Calculated properties

[r2SCAN+rVV10 shifted to the HSE06 gap] AlAsO3 (R-3): n_⊥c (λ = 589 nm) = 1.90, refractive index n_c at 589 nm = 1.77
[r2SCAN shifted to the HSE06 gap] orthorhombic Li₂ZnH₄ (Pnma, no. 62): refractive index for 589 nm light polarised parallel to the a-axis = 1.92, index of refraction for b-polarized light (589 nm) = 1.94, refractive index n_c at 589 nm = 1.96